1. Mo(110) with 0.9 Cl per nm² on its terrace, etch step *MoO2Cl + *Cl → MoO2Cl2(g) (the Mo is an adatom, and takes Cl from the terrace), 1.12 nm² cell: r2SCAN+rVV10 molybdenum-chlorine distance in the transition-state geometry, for the bond that forms 2.81 angstrom, Mo–Cl separation at the saddle point (shortest of 3 bonds broken in the reaction) 2.59 angstrom, length of the longest of 3 scissile Mo-Cl bonds in the transition-state geometry 4.23 angstrom, lower bound on the barrier's imaginary frequency along the reaction coordinate at the transition state 69 cm^-1
2. LaF3(0001) slab, reaction La(CH3COO)3* → La vacancy + La(CH3COO)3(g) at a top La atom (originally bonded to 9 F), surface area of 1.33 nm² per cell: ωB97M-V//r2SCAN+rVV10 (remark: not checked against measurements) desorption energy (E_des) of the etch product 6.70 eV
3. InGaZnO4:H (R3m) at a doping concentration of 7.7×10²⁰ cm⁻³ (1.56% of O replaced), crystal with Ga and Zn in separate layers, periodic array of neutral dopants, site beside 1 Ga and 3 Zn, at the undoped r2SCAN lattice, no spin-orbit coupling: r2SCAN meta-GGA (remark: the same calculation in HSE06 missed its lab check) electron optical effective mass 0.430 mₑ, unscreened free-carrier plasma energy 1.57 eV
4. Mo at the (10-11)[1-210] symmetric tilt grain boundary in hcp Ru, one solute atom per 0.66 nm²: RPBE (remark: only its sign in r2SCAN was checked against measurements) change in Griffith work of interfacial separation per solute atom (Rice-Wang, negative if embrittling), solute kept at the site where cleavage finds it 0.38 eV